Computed values

| compound | space group | theory | result | experiment |
|---|---|---|---|---|
| chromium niobate | Pbcn, No. 60 | r²SCAN+U shifted to the HSE06 gap | zero-frequency electronic refractive index 2.29; electronic part of the relative permittivity (ε_el) 5.25; RI at 589 nm 2.37; long-wavelength refractive-index anisotropy 0.148; birefringence at 589 nm 0.164; Abbe coefficient 22 | - |
| NpLaLi2O6 | R-3, No. 148 | r²SCAN shifted to the HSE06 gap + spin-orbit coupling | zero-frequency electronic refractive index 2.05; electronic part of the relative permittivity (ε_el) 4.21; RI at 589 nm 2.13; long-wavelength refractive-index anisotropy 0.003; birefringence at 589 nm 0.018; Abbe coefficient 14 | - |
| MoMnMg2O6 | P1, No. 1 | r²SCAN+U shifted to the HSE06 gap | zero-frequency electronic refractive index 2.52; electronic part of the relative permittivity (ε_el) 6.36; RI at 589 nm 2.50; long-wavelength refractive-index anisotropy 0.288; birefringence at 589 nm 0.782; direct optical absorption onset E_onset at 1 μm⁻¹ 1.31 eV | - |
| Nb2BaO4 | Pbcm, No. 57 | r²SCAN shifted to the HSE06 gap | zero-frequency electronic refractive index 2.79; electronic part of the relative permittivity (ε_el) 7.77; RI at 589 nm 2.97; long-wavelength refractive-index anisotropy 0.687; birefringence at 589 nm 1.098; direct optical absorption onset E_onset at 1 μm⁻¹ 1.59 eV | - |
| MgTi2O5 | P21 | r²SCAN shifted to the HSE06 gap | zero-frequency electronic refractive index 2.09; electronic part of the relative permittivity (ε_el) 4.35; RI at 589 nm 2.15; long-wavelength refractive-index anisotropy 0.081; birefringence at 589 nm 0.089; Abbe coefficient 25 | MgTi2O5 (Cmcm): refractive index 2.23 (at 589 nm, greatest principal value) |
| GaNaRb2I4 | P2/m, No. 10 | r²SCAN+rVV10 shifted to the HSE06 gap | zero-frequency electronic refractive index 1.93; electronic part of the relative permittivity (ε_el) 3.74; RI at 589 nm 2.01; long-wavelength refractive-index anisotropy 0.025; birefringence at 589 nm 0.031; Abbe coefficient 16 | - |
| V2Pd3S8 | Pbam, No. 55 | r²SCAN shifted to the HSE06 gap | zero-frequency electronic refractive index 3.75; electronic part of the relative permittivity (ε_el) 14.1; RI at 589 nm 4.01; long-wavelength refractive-index anisotropy 0.228; birefringence at 589 nm 0.547; direct optical absorption onset E_onset at 1 μm⁻¹ 1.15 eV | - |
| IrAc2O6 | P21/c, No. 14 | r²SCAN shifted to the HSE06 gap | zero-frequency electronic refractive index 2.35; electronic part of the relative permittivity (ε_el) 5.50; RI at 589 nm 2.86; long-wavelength refractive-index anisotropy 0.099; birefringence at 589 nm 0.440; direct optical absorption onset E_onset at 1 μm⁻¹ 2.14 eV | - |